{"formula": "clean Ru(10-10) surface", "case": "reaction Ru(EtCp)2 → C14H17Ru* + H* (by C-H scission; Ru(EtCp)2 = bis(ethylcyclopentadienyl)ruthenium) at a full inhibitor layer of (dimethylamino)trimethylsilane (bound by SiMe3(NMe2) → SiC5H14N* + ½ H2; 2.2 per nm²), less one molecule per cell,, supercell area of 0.92 nm²", "xc": "r2SCAN+rVV10", "remark": "r2SCAN+rVV10's magnetism here may be an artefact", "reacting C–H bond distance at the saddle point [Å]": 1.57, "reacting H–Ru bond distance at the saddle point [Å]": 1.66, "reacting C–Ru bond distance at the saddle point [Å]": 2.10}
{"formula": "amorphous Si3N4 with 4.3×10¹⁴ cm⁻² NH2 and 4.3×10¹⁴ cm⁻² NH", "case": "reaction [C8H17O3P]H* + HfCl4 → [C8H17O3P]HfCl3* + HCl at a full inhibitor layer of octylphosphonic acid (bound by OctPO3H2 + NH2* → PC8H18O3* + NH3; 4.3 per nm²), less one molecule per cell,, surface cell area 1.16 nm², p = 10 Pa", "xc": "transition-state theory on rev-vdW-DF2//r2SCAN+rVV10", "remark": "not checked against measurements; from a constrained structure, not a true saddle; its edge-sharing tetrahedra may be unusually reactive; one patch of a glass that a learned potential made; the reference layer relaxed to a lower form; the slab has a lower form; the top may be a constrained point on the way into the layer; with estimated vibrations", "activation energy for reaction out of the adsorbed state from the Arrhenius equation at 250 °C [eV]": 0.31, "log10[k(250 °C)/s⁻¹] for the adsorbed precursor state reacting": 9.1, "log10 of the reactive sticking coefficient at 250 °C": -5.4}
{"formula": "clean Cu(111) surface", "case": "reaction AlMe2(OiPr) → AlMe(OiPr)* + Me* (AlMe2(OiPr) = isopropoxodimethylaluminium) at a full inhibitor layer of acetylacetone (enol) (bound by Hacac → C5H7O2* + ½ H2; 2.7 per nm²), surface cell area 1.48 nm², p = 10 Pa", "xc": "transition-state theory on optB88-vdW//r2SCAN+rVV10", "remark": "not checked against measurements; from a constrained structure, not a true saddle; the inhibitors move aside, over an unknown barrier; the top may be a constrained point on the way into the layer; with estimated vibrations", "log10[k(250 °C)/s⁻¹] for the adsorbed precursor state reacting": 0.0}
{"formula": "α-cristobalite SiO2(101) with 4.9 single silanols per nm²", "case": "reaction O-H* + Hf(NEtMe)4 → O-Hf(NEtMe)3* + HNEtMe (Hf(NEtMe)4 = tetrakis(ethylmethylamido)hafnium), 1.63 nm² cell, gas at 10 Pa", "xc": "transition-state theory on r2SCAN+rVV10", "remark": "this method missed its lab check on sticking probabilities; an upper limit; no saddle was found", "log10 of the reactive sticking coefficient at 250 °C": 0.0}
{"formula": "clean W(110) surface", "case": "reaction Ru(EtCp)2 → C14H17Ru* + H* (by C-H scission; Ru(EtCp)2 = bis(ethylcyclopentadienyl)ruthenium) at a full inhibitor layer of aniline (bound by aniline → C6H6N* + ½ H2; 2.7 per nm²), supercell area of 1.48 nm²", "xc": "r2SCAN+rVV10", "remark": "not checked against measurements; the inhibitors move aside, over an unknown barrier", "transition-state energy relative to the separated reactants [eV]": 0.43, "activation barrier relative to the adsorbed state [eV]": 1.46, "ETS(inhibited) − ETS(uninhibited), each at its best site [eV]": 4.46, "energy change of reaction from isolated reactants to adsorbed products [eV]": -0.60}
{"formula": "a-HfO2 (6.7 OH/nm²) bearing O-Ru(EtCp)* formed by O-H* + Ru(EtCp)(dmpd) → O-Ru(EtCp)* + Hdmpd", "case": "reaction Ru(EtCp)* + H2 → RuH* + EtCpH, surface cell area 1.19 nm², p = 10 Pa", "xc": "transition-state theory on r2SCAN+rVV10", "remark": "not checked against measurements; from a constrained structure, not a true saddle; one patch of a glass that a learned potential made; the reference surface relaxed to a lower form; with estimated vibrations", "activation energy for reaction out of the adsorbed state from the Arrhenius equation at 250 °C [eV]": 0.64, "base-10 logarithm of the Arrhenius A factor for reaction from the adsorbed precursor state in s⁻¹ at 250 °C": 12.8, "log10[k(250 °C)/s⁻¹] for the adsorbed precursor state reacting": 6.7, "log10 of the reactive sticking coefficient at 250 °C": -26.8}
{"formula": "bare (100) face of TiN", "case": "(ethylcyclopentadienyl)(pyrrolyl)ruthenium adsorbed on a full inhibitor layer of aniline (bound by aniline → C6H6N* + ½ H2; 4.5 per nm²), less one molecule per cell,, supercell area of 1.78 nm²", "xc": "rev-vdW-DF2//r2SCAN+rVV10", "remark": "not checked against measurements", "adsorption energy of the intact molecule, negative when bound [eV]": -0.53}
{"formula": "disordered RuO2 on Ru(0001) with an OH density of 3.8 nm⁻² (ruthenium native-oxide model)", "case": "bis(ethylcyclopentadienyl)ruthenium adsorbed on a full inhibitor layer of pyridine (bound by pyridine → pyridine*; 1.9 per nm²), supercell area of 1.57 nm²", "xc": "r2SCAN+rVV10", "remark": "one patch of a glass that a learned potential made; the reference layer relaxed to a lower form", "minimum interatomic distance between H of the adsorbed molecule and Ru of the substrate surface [Å]": 2.90, "height of the precursor's Ru relative to the undisturbed layer's topmost non-H atom [Å]": -1.2, "adsorbate net charge from Bader analysis [e]": 0.02}